Simulation summary

Within r²SCAN+rVV10, paired Sc_Al and V_N at the 180° DW on (101̄0) in wz-AlN (IDB* (zigzag) domain wall, defect charge +1, positions (0.333, 0.667, 0) and (0.333, 0.667, 0.5) in units of the non-polar parent lattice vectors, 93 Å² of wall per defect) is found to have a minimum bond length at Sc in the minimum-energy configuration at the domain wall of 2.00 Å, a Bader atomic charge of Sc in the minimum-energy configuration at the domain wall of 1.85 e, a d_min(Sc) in the preferred domain of 2.01 Å and a Sc Bader charge in the more stable domain of 1.80 e.

Within ωB97M-V/C-PCM//B3LYP-D4 with no outer waters and a literature proton hydration energy, the ligand exchange [ReO₃Cl(H₂O)₂] + Cl⁻ + H⁺ ⇌ [ReO₂Cl₂(OH)(H₂O)] + H₂O in water (remark: not checked against measurements, and ωB97M-V/SMD's mean absolute error on binding constants is 8.1 log units) is found to have a log_10 K (25 °C) of -9.5.

Within r²SCAN+rVV10, Hf₀.₅Zr₀.₅O₂ in the monoclinic P21/c phase (in-plane lattice fixed to the polar phase's (001) plane at -3% biaxial strain, most stable orientation of this phase, one Hf₁₆Zr₁₆O₆₄ special quasirandom structure) is found to have a monoclinic angle β of 97.6 degrees, a cell volume normalized per cation site of 33.26 Å^3 and a mean of the two in-plane normal stresses (positive in tension) of -14.7 GPa.

Within PBE0-D3(BJ)//ωB97X-D3(BJ), gas-phase NiCl(OH) fragmentation yielding NiCl and OH (remark: not checked against measurements) is found to have a ΔE_diss(0 K) of 3.74 eV.